Calculated properties

MnSb₂O₆ in P321 was studied in r²SCAN+U shifted to the HSE06 gap, where its refractive index extrapolated to infinite wavelength equals 1.97, its high-frequency dielectric constant equals 3.87, its real part of the complex refractive index at 589 nm equals 2.02, its long-wavelength refractive-index anisotropy equals 0.041, its birefringence at a wavelength of 589 nm equals 0.039 and its optical absorption edge at 1 μm⁻¹ (direct transitions only) equals 3.00 eV.
Mo₁₂Ga₂AlSi in Pmmm was studied in DFT (r2SCAN), where its EFG tensor eigenvalue Vzz for Ga equals 0.02 ×10²¹ V/m², its EFG tensor eigenvalue Vzz for Al equals 0.14 ×10²¹ V/m², its aluminum electric field gradient (EFG) asymmetry parameter equals 0.44, its magnitude of the Al quadrupole coupling constant equals 0.499 MHz, its highest nuclear quadrupole resonance frequency of aluminum equals 0.145 MHz and its EFG tensor eigenvalue Vzz for Si equals -0.21 ×10²¹ V/m².
Within DFT (r2SCAN), Sc2PtGa3 in Fmmm is found to have a heat of formation of -0.88 eV/atom.
ScZn2 in P63/mmc was studied in DFT (r2SCAN), where its absorption cross section per unit volume of a small sphere in water from 400 to 700 nm equals 24 μm²/μm³ and its absorption cross section per unit volume of a small sphere in water from 700 to 1350 nm equals 4.9 μm²/μm³.
CaFe3F9 in P21/m was studied in r²SCAN+U, where its average volume of calcium atoms by Bader partitioning equals 11.5 Å3, its average volume of iron atoms by Bader partitioning equals 9.0 Å3 and its average volume of fluorine atoms by Bader partitioning equals 14.0 Å3.
Within DFT (r2SCAN), ZrMn3Rh4 in Im-3m is found to have a modulus of elasticity in shear of 82.5 GPa, an E of 215 GPa, a Poisson ratio of 0.30, a mass per unit volume of 9.28 g/cm^3, a bulk modulus (K) of 179 GPa and a universal anisotropy index (5G_V/GR + KV/KR − 6) of 0.14.
ScAl₃N₄ in Cm was studied in r²SCAN shifted to the HSE06 gap, where its optical absorption edge at 1 μm⁻¹ (direct transitions only) equals 5.17 eV, its computed blueshift of the absorption onset from the bandgap equals 0.14 eV, its optical absorption edge at 10 μm⁻¹ (direct transitions only) equals 5.51 eV, its α_direct at λ = 589 nm equals 0.00 per μm and its ideal PCE at 0.5 μm absorber thickness (direct transitions only) equals 0.0 %.
Within r²SCAN+rVV10 shifted to the HSE06 gap, Zn₃InAlSe₆ in R3 is found to have a refractive index extrapolated to infinite wavelength of 2.49, a high-frequency dielectric constant of 6.19, a real part of the complex refractive index at 589 nm of 2.67, a long-wavelength refractive-index anisotropy of 0.022, a birefringence at a wavelength of 589 nm of 0.039 and an optical absorption edge at 1 μm⁻¹ (direct transitions only) of 2.47 eV.
Within DFT (r2SCAN), LiLa2HfS5 in Cmc21 is found to have a shortest Li–S bond length of 2.29 Å, a shortest Hf–S bond length of 2.42 Å and a shortest La–S bond length of 2.89 Å.
BaMn₂FeH₈ in P3̄ was studied in hybrid DFT (HSE06), where its computed bandgap equals 2.94 eV.
Within DFT (r2SCAN), LiCa2Pd3 in R-3m is found to have an EFG tensor eigenvalue Vzz for Li of -0.21 ×10²¹ V/m², a lithium electric field gradient (EFG) asymmetry parameter of 0.00, a magnitude of the Li quadrupole coupling constant of 0.203 MHz, a highest nuclear quadrupole resonance frequency of lithium of 0.101 MHz, an EFG tensor eigenvalue Vzz for Ca of -0.46 ×10²¹ V/m² and a calcium electric field gradient (EFG) asymmetry parameter of 0.00.
Within DFT (r2SCAN), Zr₃Pd₄Ge₂Si₂ in Immm is found to have an electronic density of states at the Fermi level N(EF) of 0.15 per eV per atom.
Within DFT (r2SCAN), Ti₃Ni₁₂Zn in P4/mmm is found to have a heat of formation of -0.38 eV/atom.
YScMgAg in F4̄3m was studied in DFT (r2SCAN), where its R at λ = 450 nm equals 46 %, its R at λ = 550 nm equals 39 %, its R at λ = 633 nm equals 42 % and its R at λ = 650 nm equals 44 %.
NaSrB₁₂ in Fm3̄m was studied in DFT (r2SCAN), where its average net Bader charge per Na atom equals 0.89 e, its average net Bader charge per Sr atom equals 1.55 e and its average net Bader charge per B atom equals -0.20 e.
AuSn2As3 in Cc was studied in r²SCAN+rVV10, where its 5d-projected electron count per Au site in the occupied bands equals 9.6, its occupied Au 5d band center relative to the Fermi level equals -4.62 eV, its 5s-projected electron count per Sn site in the occupied bands equals 1.4, its occupied Sn 5s band center relative to the Fermi level equals -8.33 eV, its 5p-projected electron count per Sn site in the occupied bands equals 2.2 and its 4s-projected electron count per As site in the occupied bands equals 1.7.